{"compound": "C diffusion along the coincidence interface of Ru(0001) with Si-terminated 3C-SiC(111)", "system": "matched at 4:3 surface cells, rotated by 30°, SiC strained by 1.4% and 1.4%", "method": "RPBE", "remark": "the same calculation in r2SCAN missed its lab check; an idealized interface", "diffusion barrier of interstitial C along [21̄1̄0] [eV]": 1.24, "diffusion barrier of interstitial C along [011̄0] [eV]": 1.24}